Calculated properties

interstitial-type H defect near the boundary of non-crystalline HfO2 on non-crystalline In2O3, 6.8 Å from interface 2 in a-In2O3, bonded to 1 O for q = +1 and to 2 In for q = -1
functional: hybrid DFT (HSE06)
remark: one site in one model; a metastable level; not converged with the cell's size; its depth differs with its charge; this method missed its lab check; includes rebonding
charge transition level above the a-In2O3 VBM for -1 → 0, at the fixed geometry of the initial charge state: 0.30 eV
energy gained by relaxing the defect in charge state 0 from the geometry of charge state -1: 1.47 eV
ΔQ between the relaxed geometries of charge states 0 and -1: 18.0 amu^½ Å